Simulation summary

TlBr (space group P63/mmc), temperature: 300 / PET-OMAD, anharmonic (SCPH) (on a structure that the potential relaxed and DFT didn't) / static ω_min in the supercell (SCPH, ML potential, T = 300 K): 11 1/cm / static frequency of the softest cell-doubling mode at 300 K (SCPH, machine-learned potential): 12 1/cm / anharmonicity measure σ^A at 300 K (SCPH, MLIP): 0.51 / F_vib(300 K, SCPH, MLIP): -114.6 meV atom⁻¹ / temperature above which the structure is dynamically stable by SCPH with a machine-learning interatomic potential: 0.0 K
LaZnSbO (space group P4/nmm), temperature: 300 / PET-MAD, anharmonic (SCPH), on a structure that the potential relaxed and DFT didn't / static ω_min in the supercell (SCPH, ML potential, T = 300 K): 25 1/cm / static frequency of the softest cell-doubling mode at 300 K (SCPH, machine-learned potential): 25 1/cm / static ω(Γ) of the lowest optical mode, if IR-active, at T = 300 K (SCPH, MLIP): 54 1/cm / anharmonicity measure σ^A at 300 K (SCPH, MLIP): 0.25 / F_vib(300 K, SCPH, MLIP): -28.7 meV atom⁻¹ / temperature above which the structure is dynamically stable by SCPH with a machine-learning interatomic potential: 0.0 K